1. LiTlO2 (I41/amd): r2SCAN with spin-orbit coupling energy gap at the r²SCAN level with spin–orbit interaction 0.62 eV
2. Li3ZnInSi2 (Pmm2, orthorhombic): r2SCAN with spin-orbit coupling energy gap at the r²SCAN level with spin–orbit interaction 0.09 eV